Crystal	System	Method	Remark	Core-level Si 2p3/2 binding-energy shift (relative to Si bonded to C and 3 Cl in gaseous Si(nPr)Cl3) [eV]
amorphous SiO2 with 4.1 OH groups/nm²	Si atom (in C3H7Cl2Si; bonded to C and 2 Cl, and to O of the surface) of the adsorbed product of the step O-H* + Si(nPr)Cl3 → O-Si(nPr)Cl2* + HCl, adsorption density 0.69 nm⁻²	PBEsol ΔSCF on r2SCAN+rVV10 geometries	not checked against measurements; one small patch, and a learned potential made the glass; the surface is metastable, as it has a lower form; the product may have lower forms	-0.48